[r2SCAN] ScRu2Al in Fm-3m: volumetric mass density = 7.72 g/cm^3, E_compound − E_competing phases = 35 meV/atom, atomisation energy per atom = 5.65 eV per atom, total DOS at the Fermi energy = 0.99 per eV per atom
[r2SCAN] Nb2HfSr3O9 in C2/c, No. 15: mean atomic volume = 13 Å³/atom
[r²SCAN+U+V] Fe2Na3O6 in C2, No. 5, element: Fe: mean r2SCAN linear-response U = 6.86 eV, average metal–ligand intersite Hubbard V from linear response (r2SCAN) = 1.29 eV
[r2SCAN] Gd2Pd2Cd in P4/mbm: mean atomic volume = 22 Å³/atom
[r2SCAN] AgRbF2 in Pa-3, No. 205: calculated smallest direct gap = 3.09 eV
[PBE] TiLi2S3 in C2/m, No. 12: net magnetization = 0.0 μ_B/atom
[r2SCAN] Co3WYB4 in P21/m, No. 11: net magnetization = 0.0 μ_B/atom
[rev-vdW-DF2] BiTeI in P3m1, No. 156: mean atomic volume = 38 Å³/atom
[PBE] MnMg3LiTe5 in C2221, No. 20: ΔE_f = -0.6 eV per atom
[r2SCAN] Ga4PtNi3 in R3, No. 146: calculated E_gap = 0.0 eV
[r²SCAN+U+rVV10] GaMnSrBaO5 in Cm, No. 8: mean atomic volume = 14 Å³/atom
[r2SCAN] Sr2Mn5Sb4F2 in P-4m2 (remark: the magnetic order is undecided): maximum magnetic moment on an individual atom = 4.35 μB, spontaneous magnetization = 0.19 T, FM stabilisation energy against the most favourable competing order = -304 meV per magnetic atom
[PBE+U linear response, mean field] Cr3Rb2S4 in Cm, No. 8, transition: Néel: linear-response MFA antiferromagnetic transition temperature T_N = 506 K
[r2SCAN] V2ZrLi2O5 in P-1, No. 2: net magnetization = 0.0 μ_B/atom
[r2SCAN] Ti4B4O in Pmmm, No. 47, no spin: mean atomic volume = 10 Å³/atom
[r2SCAN] MoZn2PN5 in Cc, No. 9: net magnetization = 0.0 μ_B/atom